First-principles data

1. caesium hexafluoroosmate(V) [R-3m], under +2.4% shear between [1-100] and [11-20]: DFT (PBEsol) net magnetic moment μ 0.38 Bohr magnetons per atom
2. CaAg2Se2 [P-3m1], on the lattice of SrAg2Se2: r2SCAN meta-GGA calculated smallest direct gap 0.966 eV
3. Rb2CaMgF6 [Fm-3m]: DFT (PBEsol) (remark: without LO-TO splitting) highest Γ-point phonon frequency 470 cm^-1
4. CaMgAl [P-62m]: TM (remark: doubtful: it includes the strain energy of another functional's geometry) formation energy -0.13 eV atom⁻¹